Calculated properties

Task: estimate the RPBE//rev-vdW-DF2 result for the deposition of MoSi2(s) from Mo(PF3)6(g) and 2 SiH3N(CH3)2(g), releasing 2 HN(CH3)2(g), 6 PF3(g) and 2 H2(g) (remark: this method missed its lab check, putting depositions too far uphill).
Answer: reaction energy from total electronic energies 0.57 eV, free energy change of the reaction at 200 °C, 1 bar of each gas -4.73 eV, free energy change of the reaction at 300 °C, 1 bar of each gas -5.75 eV and free energy change of the reaction at 400 °C, 1 bar of each gas -6.76 eV

Task: estimate the r2SCAN+rVV10 result for a bilayer of WSSe (S-W-Se from the bottom) on WSSe (Se-W-S from the bottom) in AbA CbC stacking (sites lettered from the bottom, anions in capitals) (remark: not checked against measurements).
Answer: calculated energy gap 1.30 eV